Computed values

boron nitride [F-43m], Ti atom occupying a B lattice site, charge -1, spin 1, about Td symmetry, nucleus: B with 4 N at 1.53 to 1.57 Å, 5.13 Å from the atom with the most spin, mean of 12 alike; r2SCAN on HSE06 geometries; ¹¹B quadrupolar coupling constant C<sub>Q</sub> -0.25 MHz; N↑ − N↓ in the atom's Voronoi cell 0.002 electrons
InAl<sub>3</sub>As<sub>4</sub> [P-43m], Ti atom occupying an Al lattice site, chemically ordered alloy, elemental reservoirs (Δμ<sub>i</sub> = 0 for all species); rev-vdW-DF2 with HSE06 band edges (remark: not checked against measurements); energy of defect formation with the Fermi level at the gap centre 1.00 eV; lowest-formation-energy charge state at midgap 0.00 e
fluorinated β-Ga<sub>2</sub>O<sub>3</sub>(010) with 2.9 terminal F and 8.7 μ-F per nm², C atom (in C3H9Si; bonded to 3 H and Si; one of 3 alike) of reacted SiMe3Cl (split into C3H9Si (on F) and Cl (on Ga)), coverage = 0.73/nm2; PBEsol ΔSCF on r2SCAN+rVV10 geometries (remark: not checked against measurements; the surface is metastable, as it has a lower form; other products may be lower); ΔE<sub>B</sub>(C 1s) relative to C bound to one Si and 3 H in gaseous (CH3)3SiCl -0.13 eV
lead zirconate titanate 50/50 [R3m], Li atom occupying a Zr lattice site; DD-RSH-CAM; d<sub>min</sub>(Li–O), q = +3 2.06 Å; Li dopant offset from the lattice site at q = +3 0.19 Å; d<sub>min</sub>(Li–O), q = +2 1.99 Å; Li dopant offset from the lattice site at q = +2 0.48 Å; d<sub>min</sub>(Li–O), q = +1 1.93 Å; Li dopant offset from the lattice site at q = +1 0.46 Å
adsorbate-free Pd(111), Si atom (in Cl3Si; bonded to 3 Cl, and to 3 Pd of the surface) of reacted SiHCl3 (split into Cl3Si (on Pd) and H (on Pd)), coverage = 0.95/nm2; r2SCAN ΔSCF on r2SCAN+rVV10 geometries (remark: not checked against measurements; other products may be lower); ΔBE(Si 2p3/2) vs. Si bonded to H and 3 Cl in SiHCl<sub>3</sub>(g) (adsorbate-free surface work function added) -3.20 eV; initial-state part of the Si 2p3/2 shift (relative to Si bonded to H and 3 Cl in gaseous SiHCl3, after adding the adsorbate-free surface's work function) -0.08 eV; final-state (screening) part of the Si 2p3/2 shift (relative to Si bonded to H and 3 Cl in gaseous SiHCl3, after adding the adsorbate-free surface's work function) -3.12 eV
bixbyite indium sesquioxide, Mg-Hf pair (Mg<sub>In</sub>–Hf<sub>In</sub>), charge +1, spin 1/2, on the In site with 6 O at a mean 2.18 Å and the In site with 6 O at a mean 2.19 Å, about C1 symmetry, nucleus: Hf with 6 O at 2.04 to 2.18 Å, part of the defect, 4.98 Å from the atom with the most spin; DD-PBE0 on HSE06 geometries; N↑ − N↓ in the atom's Voronoi cell 0.000 electrons
amorphous oxide of In and Zn in the atomic ratio 5:1, O atom (bonded to 4 In at 2.20 to 2.25 Å), defect-free, melt-quenched sample 3; LAK on r2SCAN geometries (remark: such values missed their lab check; a learned potential made the glass); ¹⁷O quadrupolar coupling constant C_Q -2.33 MHz
V at an Ru site in a-Ru<sub>46</sub>W<sub>28</sub>N<sub>26</sub>, average over sites; RPBE on r2SCAN geometries (remark: not checked against measurements; a learned potential made the glass; some hops don't start from their lowest state; some hops differ from the host atom's; only 2 sites gave a value; sites were chosen for an easy hop of the host's atom); binding energy with an adjacent ruthenium vacancy, positive when binding is favorable 0.06 eV